When the (110) Co1 Ni2 Pt1 surface [P4mm] (5.5-Å-thick slab) is calculated with PBEsol+DMFT, the largest screened d-shell local moment in the paramagnetic phase is 1.777 μ_B and the instantaneous d-shell moment (maximum over sites) is 1.946 μ_B. We ran r²SCAN on the (110) surface of Ta2WCu [P4/mmm] (6.9 Å film) and found that its surface energy is 2.66 J/m². We ran SOGGA on substitutional Sr on the Ba site in Ba2 P1 [Cmce] (1 out of 16) and found that its electronic DOS in a window of about ±0.4 eV centered on the Fermi energy is 0.686 states/eV per atom. We ran LAK on ordered MgTe0.25S0.75 [Cm] and found that its atomic volume is 25.3 Å3/atom. When the (001) Ag1 Hf1 Sc1 surface [Pnma] (18.1-Å-thick slab) is calculated with WC, the work function is 3.83 eV. We ran HSE06 on F6 Ge1 Sr1 [Immm] and found that its atomic volume is 18.7 Å3/atom. When Mn substituting for Al in NbRu2Al [Fm-3m] (1 in 8) is calculated with r²SCAN+rVV10, the electronic DOS in a window of about ±0.4 eV centered on the Fermi energy is 0.243 states/eV per atom, the spin polarization around the Fermi energy is 25.44 %, the net magnetic moment of the simulation cell (spin only) is 4.493 μ_B and the max. atomic spin moment ms is 3.972 μ_B. When a neutral O vacancy defect (site 4 of 8) in Al10 Mg1 O16 [R3m] (supercell size: 27 atoms) is calculated with PBEsol, the calculated largest energy gap near the Fermi level is 2.429 eV and the calculated energy of the lowest unoccupied state relative to the highest occupied state is 2.429 eV. When ordered PbSe0.4Te0.6 [I4/mmm] is calculated with r²SCAN+rVV10 (remark: doubtful: it includes the strain energy of another functional's geometry), the E_form is -0.56 eV/atom. When a neutral Hg vacancy defect (site 4 of 4) in As2 Cd1 Hg4 I4 [P21] (supercell size: 44 atoms) is calculated with HSE06, the calculated largest energy gap near the Fermi level is 1.357 eV and the calculated energy of the lowest unoccupied state relative to the highest occupied state is 0.253 eV. When La1 O6 Sr2 Ta1 [C2/m] is calculated with HSE06, the modulus of rigidity (Hill average) is 51.23 GPa, the polycrystalline Young's modulus (Hill) is 136.5 GPa, the ν_VRH is 0.332, the longitudinal wave velocity of the polycrystalline aggregate is 5.610 km/s, the transverse elastic wave velocity in the polycrystal is 2.811 km/s and the Debye temperature derived from elastic moduli is 379.5 K. We ran r²SCAN on neutral Pt on the Mg site (next to 8 Mg and 2 Pt) in Mg11 Pt1 Sr1 [P-1] (supercell size: 26 atoms) and found that its electronic DOS in a window of about ±0.4 eV centered on the Fermi energy is 0.465 states/eV per atom. When the (101) Cu4 Pd5 V1 surface [P4/mmm] (11.8-Å-thick slab) is calculated with EV93 (remark: doubtful), the work function is 3.98 eV. When neutral interstitial B in Ag3 Au2 [C2/m] (supercell size: 30 atoms) is calculated with optB88-vdW, the electronic DOS in a window of about ±0.4 eV centered on the Fermi energy is 0.280 states/eV per atom. We ran r²SCAN on Cs1 Te2 Ti1 [C2/c] and found that its max. atomic spin moment ms is 0.968 μ_B. When As1 Cd4 P2 Rb1 [R-3m] is calculated with SCAN, the calculated energy of the lowest unoccupied state relative to the highest occupied state is 0.114 eV. When the (001) Ir1 Si1 Ta1 surface [Pnma] (14.5-Å-thick slab) is calculated with r²SCAN+D3(BJ), the work function is 4.54 eV. We ran r²SCAN on Ca3 Pt4 Zn7 [P-1] and found that its electronic DOS in a window of about ±0.4 eV centered on the Fermi energy is 0.363 states/eV per atom. We ran HISS on substitutional Au on the Mn site in hexagonal MnCoGe (1 out of 12) and found that its electronic DOS in a window of about ±0.4 eV centered on the Fermi energy is 0.271 states/eV per atom, its spin polarization around the Fermi energy is -6.21 %, its net magnetic moment of the simulation cell (spin only) is 55.74 μ_B and its max. atomic spin moment ms is 4.104 μ_B. We ran vdW-DF-C09 on the (11-20) Lu1 O2 Rb1 surface [P63/mmc] (8.5-Å-thick slab) and found that its ionisation energy is 2.51 eV. When a two-dimensional crystal of S5 Se1 Sn2 V1 [Cm] (2 monolayers) is calculated with HSE06+D3(BJ) (remark: doubtful), the electron affinity χ is 6.13 eV. We ran LDA on Li2TlAsS4 [I-42m] and found that its atomic volume is 20.8 Å3/atom. We ran TM on the (100) surface of Rb2TlBr3 [Immm] (9.5 Å film) and found that its ionisation energy is 5.16 eV. When neutral Bi on the Ga site in Bi1 Ga1 Sn1 Te1 [R3m] (supercell size: 28 atoms) is calculated with HSE06+D3(BJ), the electronic DOS in a window of about ±0.4 eV centered on the Fermi energy is 0.035 states/eV per atom.